Q: What does r2SCAN+U+rVV10 give for RaMnI4 (space group I41/amd)?
A: The mean Bader atomic volume of radium is 33.1 Å3, the mean Bader atomic volume of manganese is 16.3 Å3 and the mean Bader atomic volume of iodine is 55.5 Å3.

Q: What does DFT (r2SCAN) give for BaNi5Si2 (space group No. 71)?
A: The Ba 5d contribution to N(EF) in states per eV per Ba atom is 0.58, the Ni 3d contribution to N(EF) in states per eV per Ni atom is 0.51 and the Si 3p contribution to N(EF) in states per eV per Si atom is 0.46.

Task: estimate the DFT (r2SCAN) result for NaMo3Se3 (space group P63/m).
Answer: C11 40.8 GPa, C12 21.9 GPa, C13 15.7 GPa, C33 267 GPa and C44 13.9 GPa

Task: estimate the r2SCAN+SOC result for MnFe15 (space group No. 221).
Answer: spin part of the magnetisation 2.19 T

Q: What does DFT (r2SCAN) give for AcAlIO6 (space group No. 149)?
A: The first-neighbor distance r(Al–O) is 1.92 Å, the first-neighbor distance r(I–O) is 2.00 Å and the first-neighbor distance r(Ac–O) is 2.55 Å.

Task: estimate the DFT (r2SCAN) result for Ti2C (space group No. 60).
Answer: L* (CIELAB colour) 71, CIELAB a* (+ red, − green) 1, CIELAB yellow-blue coordinate b* 1 and colour coordinate C* (CIELAB) 1

Task: estimate the DFT (r2SCAN) result for YZnAl2 (space group No. 63).
Answer: Vzz(Y) -0.35 ×10²¹ V/m², EFG asymmetry parameter η at the Y site 0.25, Vzz(Zn) 2.60 ×10²¹ V/m², EFG asymmetry parameter η at the Zn site 0.97, Zn NQCC (absolute value) 7.68 MHz and Zn NQR frequency ν_NQR (highest line) 2.04 MHz

Q: What does r2SCAN+rVV10 give for BaGa2Po4 (space group No. 97)?
A: The electron effective mass mn* (density of states) is 0.19 m₀, the conduction band effective density of states Nc at 300 K is 2.1e+18 per cm³, the spacing of the two lowest CBs is 2.09 eV, the mh* is 0.26 m₀, the hole density-of-states effective mass is 0.43 m₀ and the effective density of states in the valence band at 300 K is 7e+18 per cm³.

Q: What does DFT (r2SCAN) give for Cd2Ge3O8 (space group No. 12)?
A: The average net Bader charge per Cd atom is 1.39 e, the average net Bader charge per Ge atom is 2.51 e and the average net Bader charge per O atom is -1.29 e.

Task: estimate the DFT (r2SCAN) result for CuAu6Zn3 (space group No. 11).
Answer: g(EF) 0.25 per eV per atom

Task: estimate the DFT (r2SCAN) result for RhCu5 (space group No. 155).
Answer: E_form 0.0 eV atom⁻¹

Task: estimate the r2SCAN+U result for Li2VF5 (space group C2/c).
Answer: bulk elastic modulus 60 GPa

Q: What does DFT (r2SCAN) give for LaInGa (space group P3m1)?
A: The bare conduction-electron plasma energy Ep is 3.51 eV, the smallest principal value of unscreened ħω_p is 3.42 eV, the lowest plasmon energy is 12.26 eV, the solar absorptivity of the opaque material is 50 %, the visible light transmittance of a 10 nm film is 27 % and the hyperbolic bandwidth is 0.00 eV.

Q: What does DFT (r2SCAN) give for YCu2Zn2 (space group No. 129)?
A: The plasma frequency is 6.02 eV, the root-mean-square Fermi velocity is 6.97 ×10⁵ m/s, the product of electrical resistivity ρ and carrier mean free path λ is 9.78 ×10⁻¹⁶ Ω m², the lowest free-carrier plasma energy is 4.87 eV, the largest intraband plasma frequency is 6.52 eV and the ρ0λ along the best axis is 8.31 ×10⁻¹⁶ Ω m².

Task: estimate the r2SCAN+U+rVV10 result for KCoRhCl6 (space group No. 5).
Answer: electron effective mass mn* (density of states) 9.5 m₀, conduction band effective density of states Nc at 300 K 7.3e+20 per cm³, E(next same-spin CB) − E(lowest CB) 0.04 eV, spin splitting between the conduction band edges 0.01 eV, mh* 5.7 m₀ and hole density-of-states effective mass 4.0 m₀

Task: estimate the DFT (r2SCAN) result for Li3FeCuH6 (space group No. 166).
Answer: VB1–VB2 splitting 0.00 eV

Task: estimate the DFT (r2SCAN) result for Li4Al3Ge3O12Cl (space group No. 218).
Answer: O NQR frequency ν_NQR (highest line) 1.55 MHz and Vzz(Cl) 0.00 ×10²¹ V/m²

Task: estimate the r2SCAN+rVV10 result for Cs2RbAg3Sb2 (space group R-3m).
Answer: electron effective mass mn* (density of states) 0.52 m₀, conduction band effective density of states Nc at 300 K 9.4e+18 per cm³, spacing of the two lowest CBs 0.35 eV, mh* 0.97 m₀, hole density-of-states effective mass 3.6 m₀ and effective density of states in the valence band at 300 K 1.7e+20 per cm³

Task: estimate the r2SCAN+U+rVV10 shifted to the HSE06 gap result for Cs3V2Cl9 (space group No. 194).
Answer: ordinary refractive index at 589 nm 1.81 and refractive index along the c axis at 589 nm 1.82

Task: estimate the DFT (r2SCAN) result for Ti3CrMn4 (space group No. 123).
Answer: C_abs/V of a small sphere in water (400–700 nm) 13 μm²/μm³ and C_abs/V of a small sphere in water (700–1350 nm) 5.7 μm²/μm³

Q: What does r2SCAN shifted to the HSE06 gap give for CaAgScS3 (space group No. 11)?
A: The refractive index along the c axis at 589 nm is 2.77, the RI at 589 nm (along b) is 2.78 and the refractive index n at 589 nm for polarisation normal to (100) is 2.84.

Task: estimate the hybrid DFT (HSE06) result for CuMnGaS3 (space group No. 8).
Answer: theoretical VBM–CBM gap 2.0 eV

Task: estimate the DFT (r2SCAN) result for Ta2Nb5Sn (space group No. 139).
Answer: 5p orbital population per Sn atom (occupied states) 2.9 and Sn 5p-band center vs. EF (occupied states) -3.22 eV

Task: estimate the DFT (r2SCAN) result for orthorhombic Li4SnS4.
Answer: mean Bader atomic volume of lithium 3.8 Å3, mean Bader atomic volume of tin 18.2 Å3 and mean Bader atomic volume of sulfur 36.3 Å3